Simulation summary

## an O vacancy holding one H in amorphous InGaZnO4, charge -1, with H bonded to Zn at 1.64 Å, Zn at 1.77 Å, and 2.57 Å from the nearest O
r²SCAN results
remark: a learned potential made the glass; this method's wavenumbers just missed their lab check
highest harmonic vibrational frequency of H: 1595 1/cm
Bader charge on H: -0.45 e